First-principles data

4H-silicon carbide, erbium substitutional on carbon, 4H polytype, C k site, charge state +3, off-site Er resembling an interstitial-vacancy pair, free-carrier scattering neglected, defect concentration 1×10²⁰ cm⁻³, directionally averaged by PBEsol (partly with r2SCAN force constants) + T-matrix and Boltzmann transport (remark: the same calculation in r2SCAN missed its lab check on dopants that give free carriers; the defect's scattering is probably a little low; from a small supercell, whose images affect the defect strongly; sensitive to a small gap between the defect's levels) → lattice thermal conductivity at 200 K 115 W/(m K), lattice thermal conductivity at 400 K 69.9 W/(m K), lattice thermal conductivity at 600 K 54.6 W/(m K)
tetragonal P42/nmc ZrO2 with Ce substituting 6.25% of the cations, stress-free, Zr30Ce2O64 SQS supercell, one configuration by HSE06 on r2SCAN+rVV10 geometries (remark: not checked against measurements) → highest filled level relative to the polar Pca21 phase's (aligned at the anions) -0.20 eV, lowest empty level relative to the polar Pca21 phase's (aligned at the anions) 0.10 eV
baddeleyite (zirconia), pair made of a lanthanum substitutional on zirconium and interstitial hydrogen, C1 geometry, q = 0 by PBEsol at r2SCAN's lattice (remark: the structure may be metastable in r2SCAN) → bond length H-O (at the defect) 1.004 Å, distance H···O (to the nearest acceptor that the defect's H faces) 1.721 Å
an extra O atom in amorphous Ta4N, in one cell, at the highest saddle of the easiest endless path, with nearby atoms Ta 1.99, Ta 2.00, Ta 2.09 Å away, without zero-point energy by r²SCAN (remark: not checked against measurements; for H in metallic glasses such barriers are mostly above the measured ones; a learned potential made the glass) → activation energy of permeation (per atom, from triplet O2 gas) -1.92 eV, activation energy of diffusion 2.42 eV
amorphous InGaZnO4 (a-InGaZnO4), O atom (bonded to 1 In, 1 Ga and 2 Zn; 3.56 Å from the defect) at an O vacancy (charge 0; the missing O was bonded to 1 In, 1 Ga and 2 Zn; nearest metals Ga at 1.8 Å, In at 2.3 Å, Zn at 2.5 Å, Zn at 2.5 Å and Zn at 3.2 Å) by HSE06 on r2SCAN geometries (remark: such values missed their lab check; a learned potential made the glass) → quadrupole coupling C_Q of ¹⁷O -2.35 MHz
diamond cubic silicon (Fd-3m), interstitial osmium, charge +1, spin 1/2, about D2d symmetry, nucleus: Si with 4 Si at 2.33 to 2.39 Å and 1 Os at 2.46 Å, 2.46 Å from the atom with the most spin, mean of 4 alike by DD-PBE0 on HSE06 geometries (remark: sensitive to the k-mesh; the isotropic part lacks core polarization) → isotropic ²⁹Si hyperfine coupling a -8.13 MHz, axial ²⁹Si hyperfine coupling b (A∥ = a + 2b) -9.72 MHz
clean Si0.25Ge0.75(001)-2×1, band of the rock of GeH3 bonded to Si (mixed with the motion of the slab's own bonds; 2 modes per cell) at the reacting site after the step GeH4(g) → GeH3* + H* (at the two atoms of one dimer (bare Si and bare Si)), 2.5 nm² surface cell by rev-vdW-DF2 (remark: not checked against measurements; the product may have lower forms) → infrared intensity (per cell, field normal to the surface) 1.1 km/mol
2H-aluminum nitride, phosphorus substitutional on aluminum by DD-RSH-CAM → distance from the P atom to its nearest neighbour, N (charge -4) 1.88 Å, displacement of the P atom from the lattice site (charge -4) 0.82 Å
bare (110) face of molybdenum, reaction MoCl5 → MoCl5* (between the inhibitors) at a full inhibitor layer of butanal (bound by butanal → C4H7O* + ½ H2; 5.9 per nm²), less one molecule per cell,, surface cell area 1.54 nm² by r2SCAN+rVV10 (remark: not checked against measurements; other bonds change too; the inhibitors move aside, over an unknown barrier) → reaction energy (from the separated reactants to the adsorbed products) -1.81 eV
wurtzite beryllium oxide, gallium substitutional on beryllium by r2SCAN with HSE06 band edges (remark: this method missed its lab check) → highest stable charge 1 e, lowest stable charge -3 e
O-site vacancy in 1:2 Ga:Zn amorphous oxide (cation atomic ratio), 156-atom cell, configuration 1 by HISS + transition-state theory with r2SCAN prefactors (remark: a learned potential made the glass; not checked against measurements) → log10 of the defect's diffusivity in cm²/s (at 100 °C, Fermi level at the conduction band minimum, with trapping at charge 0) -31.9, log10 of the defect's diffusivity in cm²/s (at 200 °C, Fermi level at the conduction band minimum, with trapping at charge 0) -25.2, log10 of the defect's diffusivity in cm²/s (at 300 °C, Fermi level at the conduction band minimum, with trapping at charge 0) -20.9, log10 of the defect's diffusivity in cm²/s (at 400 °C, Fermi level at the conduction band minimum, with trapping at charge 0) -17.8
isobutene adsorbed on bare Cu(111), coverage 1.14 per nm², intact by rev-vdW-DF2 (remark: the same calculation in r2SCAN+rVV10 missed its lab check) → adsorption energy (negative if bound) -0.52 eV
free-standing (111) slab of polar orthorhombic (Pca21) Hf0.5Zr0.5O2 with 5 cation layers, polar axis: c, cation order: alternating Hf/Zr planes, added O (as peroxide): 4 per face per 45 Å² cell by one-shot HSE06 on r2SCAN+rVV10 orbitals and geometries (remark: not checked against measurements; the k-mesh can miss a band edge) → ionisation energy (polarization's positive face) 7.47 eV, ionisation energy (polarization's negative face) 8.58 eV, electron affinity (polarization's positive face) 3.47 eV, electron affinity (polarization's negative face) 4.58 eV, calculated band gap (counting any surface states) 4.00 eV
bare a-HfO2 slab, etch step CF3I(g) → CF3 (on 1 Hf and 1 O) + I (on 1 Hf) (CF3I breaking its C-I bond), 1.19 nm² supercell by RPBE//r2SCAN+rVV10 (remark: not checked against measurements; one patch of a glass that a learned potential made) → adsorption energy before reaction (negative if bound) -0.02 eV, reaction energy (from the separated reactants to the product) -0.59 eV
amorphous multicomponent oxide with In, Ga and Zn cations in a mole ratio of 2:3:1, O atom (neighbours Ga at 1.89 Å (which has 4 O), In at 2.22 Å (4 O), In at 2.27 Å (5 O), In at 2.41 Å (5 O); 3.0 Å from the defect) at an O vacancy (charge +1; the missing O was bonded to 3 In; nearest metals In at 2.0 Å, In at 2.1 Å, In at 2.5 Å, Zn at 3.4 Å and Ga at 3.5 Å) by HSE06 on r2SCAN geometries (remark: not checked against measurements; a learned potential made the glass; this form is never the stable one in HSE06) → isotropic ¹⁷O hyperfine coupling -101 MHz, principal ¹⁷O hyperfine value (smallest in size) -87.0 MHz, principal ¹⁷O hyperfine value (middle in size) -87.0 MHz, principal ¹⁷O hyperfine value (largest in size) -129 MHz
OH-terminated amorphous SiO2 (4.1 OH nm⁻²), tricarbonyl(trimethylenemethane)ruthenium adsorbed on a full inhibitor layer of benzotriazole (bound by benzotriazole + OH* → C6H4N3* + H2O; 2.1 per nm²), less one molecule per cell,, surface cell area 1.45 nm² by rev-vdW-DF2//r2SCAN+rVV10 (remark: not checked against measurements; one patch of a glass that a learned potential made; the reference layer relaxed to a lower form; the slab has a lower form) → molecular adsorption energy (negative if bound) -0.67 eV